At the DFT (PBEsol) level, a neutral Ti-on-In antisite defect in ordered Hf4.5Ti0.5In in P4/mmm (24 atoms per supercell, pure elements as reference) shows a defect formation enthalpy ΔHf of 1.23 eV.